First-principles data

The (010) surface of ordered CoAs0.5Sb0.5 (Cm, no. 8) (d_slab = 5.5 Å) was studied in PBEsol, where its surface energy γ equals 1.54 J/m². Ni_Si (14-fold site) in TaTiSi4 (F222, no. 22) (substitution level 1/24) was studied in r²SCAN, where its N(E) within ~0.4 eV of EF equals 0.320 states/eV per atom. Within PBE, P_S in LaCsS2 (R-3m, no. 166) (substitution level 1/14) is found to have a net magnetic moment of the simulation cell (spin only) of 0.998 Bohr magnetons and a maximum spin magnetic moment on a single atom of 0.294 Bohr magnetons. Ga substituting for Si (site 1 of 5) in SnGeSi14 (P-42m) (1 in 28) was studied in LDA, where its computed HOMO-LUMO gap equals 0.000 eV. Within LDA, HfSnSi2O8 (I-4m2) (remark: doubtful: it includes the strain energy of another functional's geometry) is found to have a formation energy per atom of -3.03 eV per atom. Within PBEsol, Cu_Ni in Al4ZnNi (I422, no. 97) (substitution level 1/4) is found to have a cell length a of 6.060 Å, a length of lattice vector c of 4.819 Å, an average distance from the dopant site to its 10 nearest neighbors of 2.590 Å and a volumetric strain based on volume per atom of 1.077 %. Within PBEsol, Bi2Pb2Te5 (Cm, no. 8) is found to have an atomic volume of 34.8 A^3/atom. The (100) surface of InAgSe2 (P4/nmm, no. 129) (d_slab = 7.9 Å) was studied in r²SCAN (remark: doubtful: it includes the strain energy of another functional's geometry), where its surface energy γ equals 0.37 J/m².